According to HSE06 with spin–orbit coupling, the GaAs/AlGaAs (Al content 18.75%) heterojunction, strained to Al0.3125Ga0.6875As (001) has a conduction band offset of the second layer with respect to the first layer of 0.119 eV, a valence band offset of the first layer with respect to the second layer of 0.115 eV, a computed Eg(first layer) of 1.293 eV and a computed Eg(second layer) of 1.526 eV. At the r²SCAN+rVV10 level, a film of Ta(110) on LaPO4(001) shows an equilibrium interfacial distance d0 of 1.70 angstrom. According to r²SCAN+rVV10 with HSE06 band edges, 1L-MoTe2 in contact with ZrSiSe (remark: this method failed a lab check: a barrier's change between two contacts, against spectra) has a Schottky barrier to the conduction band of 1.145 eV and a Schottky barrier to the valence band of 0.231 eV. According to HSE06 with spin–orbit coupling, the Ge/Si0.28125Ge0.65625Sn0.0625 heterojunction, strained to Si0.25Ge0.75 (001) has a conduction band offset of the second layer with respect to the first layer of -0.043 eV, a valence band offset of the first layer with respect to the second layer of 0.148 eV, a computed Eg(first layer) of 0.704 eV and a computed Eg(second layer) of 0.808 eV.